First-principles data

Formula & Space group & Functional & Dense-line contrast of the mask [%] & Mask's best-focus shift between two pitches [nm] \\
\hline
ThPt₁₅In₂Sn₂ & R-3m & Meep, on r2SCAN & 95.3 & 5.5 \\
Ta₃WNi₄B₄ & Pmn2₁ & Meep, on r2SCAN & 96.0 & 5.3 \\
Hf₅AuBi₂ & I4/mcm & Meep, on r2SCAN & 94.4 & 5.6 \\
RuIr₃GaGe₃ & R3 & Meep, on r2SCAN+rVV10 & 97.0 & 5.7 \\
ReGaGe & P4/nmm & Meep, on r2SCAN+rVV10 with the gap of HSE06 & 93.9 & 5.2 \\
Pt4AgIn5 & P3m1 & Meep, on r2SCAN & 95.6 & 7.2 \\
BaIr₂B₂ & I4/mmm & Meep, on r2SCAN & 98.4 & 5.6 \\
Bi₄As₃Te & Pm & Meep, on r2SCAN & 94.1 & 13.3 \\
HgIn₄S₆ & C2/m & Meep, on r2SCAN+rVV10 & 95.1 & 7.7 \\
A15 Ta3Ge & Pm-3n & Meep, on r2SCAN & 93.7 & 6.4 \\
RhIrIn₂ & Fm-3m & Meep, on r2SCAN+rVV10 & 98.9 & 7.2 \\
WNiB₂ & Pnma & Meep, on r2SCAN & 96.6 & 5.5 \\
LaAsO & Cmcm & Meep, on r2SCAN & 96.8 & 5.9 \\
HfIr₆InB & P4/mmm & Meep, on r2SCAN & 95.8 & 6.0 \\
PbCu₃Ti₂O₇ & P6₃/mcm & Meep, on r2SCAN & 99.7 & 7.5 \\
AlTa₄S₈ & F-43m & Meep, on r2SCAN & 99.0 & 8.3 \\
Nb5AlSb2 & I4/mcm & Meep, on r2SCAN+rVV10 & 96.8 & 5.0 \\
MnAlB & Cmcm & Meep, on r2SCAN & 93.0 & 8.2 \\
Hf2Ir5Be2In & P4/mbm & Meep, on r2SCAN & 93.7 & 6.5 \\
Sc2HfIr3 & Cmmm & Meep, on r2SCAN & 92.5 & 8.2 \\
HfRu2Ir2Ga3 & P-4m2 & Meep, on r2SCAN+rVV10 & 96.0 & 4.8 \\
SrThOs₄B₄ & F222 & Meep, on r2SCAN & 97.1 & 5.9 \\
RuRhIn2 & Fm-3m & Meep, on r2SCAN+rVV10 & 99.0 & 6.9 \\
Ta2WSb & P42/mmc & Meep, on r2SCAN+rVV10 & 94.5 & 7.0 \\